First-principles data

compound & symmetry & method & volume [Å³ per atom] \\
\hline
BaPdTe$_2$ & I$\bar{4}$m2 & SCAN+rVV10 & 30.1 \\